| compound | system | method | remark | initial-state energy (molecule next to the bond) referenced to the free gas and the bare glass [eV] |
|---|---|---|---|---|
| SrTiO3 with an amorphous structure | reaction Sr-O + H2 → Sr-H + H-O of one molecule with one Sr-O bond, attack at Sr in 6-fold O coordination, breaking a typical 2.48 Å bond to O, which has 1 Ti and 3 Sr nearest neighbors and bond angles of 99°, 110° and 149° with that bond | r²SCAN+rVV10 | not checked against measurements; a learned potential made the glass; other bonds change too; the search is unsure in glasses with a metal | 0.52 |
| borophosphosilicate glass (BPSG) with 3 B and 2 P atoms per 14 Si atoms (Si28B6P4O75 cell) | reaction B-O + H2S → B-SH + H-O of one molecule with one B-O bond, B–O scission at a site chosen as representative, 1.36 Å bond, target B bound to 3 O, leaving-group O shared by 1 B and 1 Si with a bridging angle of 137° | r²SCAN+rVV10 | not checked against measurements; the glass is a bond-switching model | 0.05 |
| amorphous Si4O5N2 | reaction Si-O + HBr → Si-Br + H-O of one molecule with one Si-O bond, at one 1.64 Å bond picked as typical, with the attacked Si bonded to 3 O and 1 N, and the leaving O to 2 Si at an angle of 117° to the bond | r²SCAN+rVV10 | not checked against measurements; a learned potential made the glass | 1.33 |
| GeSe with an amorphous structure | reaction Ge-Ge + H2O → Ge-OH + H-Ge of one molecule with one Ge-Ge bond, at a 2.59 Å bond chosen for low transition-state and product energies, attacked Ge: 2 Se + 1 Ge, leaving Ge: 3 Se + 1 Ge at 107°, 116° and 122° to the bond | r²SCAN on r²SCAN+rVV10 geometries | not checked against measurements; a learned potential made the glass | 0.13 |
| MgAl2O4 with an amorphous structure | reaction Al-O + HF → Al-F + H-O of one molecule with one Al-O bond, for cleavage of an individual 1.76 Å Al–O bond chosen for a low-lying transition state, target Al bearing 4 O, departing O shared by 2 Al and 1 Mg at 109° and 151° to that bond | r²SCAN+rVV10 | not checked against measurements; a learned potential made the glass; other bonds change too; the search is unsure in glasses with a metal | -0.62 |
| GeS2 with an amorphous structure | reaction S-S + H2 → S-H + H-S of one molecule with one S-S bond, at one 2.06 Å bond picked for a low transition state, for a low product and as typical, with the attacked S bonded to 1 S and 1 Ge, and the leaving S to 1 S and 1 Ge at an angle of 101° to the bond | PBE0-D3(BJ) on r²SCAN+rVV10 geometries | not checked against measurements; a learned potential made the glass | -0.15 |
| ZnSnO3 with an amorphous structure | reaction Zn-O + H2 → Zn-H + H-O of one molecule with one Zn-O bond, attack at Zn in 5-fold O coordination, breaking a typical 2.06 Å bond to O, which has 2 Sn and 2 Zn nearest neighbors and bond angles of 104°, 109° and 110° with that bond | r²SCAN on r²SCAN+rVV10 geometries | not checked against measurements; a learned potential made the glass; the search is unsure in glasses with a metal | 0.91 |
| amorphous SiBCN with 8 at.% H (Si28B24N54C8H10 model) | reaction B-N + HBr → B-Br + H-N of one molecule with one B-N bond, one typical site, d(B–N) = 1.44 Å, attacked B bound to 2 N + 1 C, leaving N to 2 B + 1 Si, ∠(attacked–leaving–neighbor) = 98°, 129° | r²SCAN+rVV10 | not checked against measurements; the glass is a bond-switching model; this glass's gap and easiest reactions may be those of defects | 2.20 |
| glassy phosphosilicate network of composition Si32P4O74 with 0.125 P atoms per Si | reaction P=O + HCl → P(Cl)-OH of one molecule with one P=O bond, for one 1.45 Å bond taken as typical, with the attacked P fourfold coordinated by O at 1.45, 1.57, 1.57 and 1.58 Å and the doubly bonded O 1-fold coordinated by P | r²SCAN+rVV10 | not checked against measurements; the glass is a bond-switching model | -0.26 |
| Ta2O5 with an amorphous structure | reaction Ta-O + CH3OH → Ta-OCH3 + H-O of one molecule with one Ta-O bond, at one Ta–O–Ta bridge of 171° chosen for a low-energy transition state and product, scissile bond 1.97 Å, 6 O around the attacked Ta, 2 Ta around the leaving O | r²SCAN on r²SCAN+rVV10 geometries | not checked against measurements; a learned potential made the glass; other bonds change too; the search is unsure in glasses with a metal | 0.16 |
| Hf2Si2O5N2 with an amorphous structure | reaction Si-O + H2 → Si-H + H-O of one molecule with one Si-O bond, at one 1.59 Å bond picked as typical, with the attacked Si bonded to 2 O and 2 N, and the leaving O to 1 Si and 1 Hf at an angle of 171° to the bond | PBE0-D3(BJ) on r²SCAN+rVV10 geometries | not checked against measurements; a learned potential made the glass; the search is unsure in glasses with a metal | -0.31 |
| hydrogenated a-SiC containing 42 atom % H (Si40C44H60 supercell) | reaction Si-H + CH3OH → Si-OCH3 + H2 of one molecule with one Si-H bond, cleavage of one typical 1.48 Å bond between the attacked Si (bonded to 1 H, 3 C) and H (bonded to 1 Si) | r²SCAN on r²SCAN+rVV10 geometries | not checked against measurements; the glass is a bond-switching model | 0.36 |
| Ta3N5 with an amorphous structure | reaction Ta-N + CH3OH → Ta-OCH3 + H-N of one molecule with one Ta-N bond, at one 2.11 Å bond chosen for a low-lying TS, where the attacked Ta has 6 N neighbors and the leaving N has 4 Ta, at 95°, 119° and 148° to the bond | r²SCAN+rVV10 | not checked against measurements; a learned potential made the glass; other bonds change too; the search is unsure in glasses with a metal | 0.54 |
| CaMgSi2O6 with an amorphous structure | reaction Ca-O + NH3 → Ca-NH2 + H-O of one molecule with one Ca-O bond, a single bond of length 2.38 Å selected for low TS energy, target Ca bound to 5 O, departing O bound to 1 Si plus 3 Ca at 112°, 118° and 136° from the bond | rev-vdW-DF2 on r²SCAN+rVV10 geometries | not checked against measurements; a learned potential made the glass; other bonds change too; the search is unsure in glasses with a metal | 0.18 |
| WO3 with an amorphous structure | reaction W-O + HF → W-F + H-O of one molecule with one W-O bond, attack at the W of one WO6 unit, 1.93 Å bond taken as typical, leaving O shared by 2 W with a bridging angle of 109° | r²SCAN+rVV10 | not checked against measurements; a learned potential made the glass; its cells are open ones, with large voids; the search is unsure in glasses with a metal | -0.47 |
| amorphous organosilicate dielectric (SiCOH) averaging 0.33 methyl groups per silicon atom (simulated as Si30C10O55H30) | reaction Si-O + HBr → Si-Br + H-O of one molecule with one Si-O bond, attack on Si bonded to 3 O and 1 C, cleaving one 1.65 Å bond to O that bridges 2 Si at 122°, site chosen for low TS energy | PBE0-D3(BJ) on r²SCAN+rVV10 geometries | not checked against measurements; the glass is a bond-switching model | -0.48 |
| GeSe2 with an amorphous structure | reaction Ge-Se + NH3 → Ge-NH2 + H-Se of one molecule with one Ge-Se bond, at one 2.4 Å bond picked for a low product, with the attacked Ge bonded to 4 Se, and the leaving Se to 1 Se and 1 Ge at an angle of 108° to the bond | rev-vdW-DF2 on r²SCAN+rVV10 geometries | not checked against measurements; a learned potential made the glass | 0.21 |
| amorphous Si2N2O | reaction Si-N + HCl → Si-Cl + H-N of one molecule with one Si-N bond, at one 1.76 Å bond picked as typical, with the attacked Si bonded to 1 O and 3 N, and the leaving N to 3 Si at angles of 134° and 139° to the bond | r²SCAN on r²SCAN+rVV10 geometries | not checked against measurements; a learned potential made the glass | 2.68 |
| Al3O3N with an amorphous structure | reaction Al-N + H2 → Al-H + H-N of one molecule with one Al-N bond, Al–N site (1.93 Å, chosen for a low product energy): attacked Al bonded to 2 O, 2 N, leaving N to 4 Al, angles 100°, 107°, 107° relative to the bond | r²SCAN+rVV10 | not checked against measurements; a learned potential made the glass; other bonds change too; the search is unsure in glasses with a metal | 1.30 |
| Si22C22O33H66 model of organosilicate glass (SiCOH) with a methyl-to-silicon ratio of 1 | reaction Si-O + CH3OH → Si-OCH3 + H-O of one molecule with one Si-O bond, one site picked for a low-lying product, d(Si–O) = 1.63 Å, ∠Si–O–Si = 128°, attacked Si bound to 4 O, leaving O to 2 Si | PBE0-D3(BJ) on r²SCAN+rVV10 geometries | not checked against measurements; the glass is a bond-switching model | 0.01 |
| InGaZnO4 with an amorphous structure | reaction Ga-O + NH3 → Ga-NH2 + H-O of one molecule with one Ga-O bond, at one 1.85 Å bond selected for low product energy, attacked Ga coordinated by 5 O, leaving O by 1 Ga and 2 In, its other bonds at 97° and 150° to the breaking bond | r²SCAN+rVV10 | not checked against measurements; a learned potential made the glass; other bonds change too; the search is unsure in glasses with a metal; includes a lasting rearrangement of the glass | -0.27 |
| amorphous sp² network of BN | reaction B-N + HCl → B-Cl + H-N of one molecule with one B-N bond, at a typical 1.44 Å bond making B–N–B angles of 110° and 119°, target B bonded to 3 N, leaving N to 3 B | rev-vdW-DF2 on r²SCAN+rVV10 geometries | not checked against measurements; the glass is a bond-switching model | 0.30 |
| amorphous As2Se3 | reaction As-Se + H2 → As-H + H-Se of one molecule with one As-Se bond, at one 2.45 Å bond picked as typical, with the attacked As bonded to 3 Se, and the leaving Se to 2 As at an angle of 85° to the bond | r²SCAN+rVV10 | not checked against measurements; a learned potential made the glass | 0.51 |
| amorphous SiOCN with 11 at.% H (Si40O40N18C10H14 model) | reaction Si-N + CH3OH → Si-OCH3 + H-N of one molecule with one Si-N bond, for a single 1.72 Å bond selected for its low transition-state energy, attacked Si coordinated by 1 O and 3 N, leaving N by 1 H and 2 Si at 116° and 116° to that bond | rev-vdW-DF2 on r²SCAN+rVV10 geometries | not checked against measurements; the glass is a bond-switching model | -0.93 |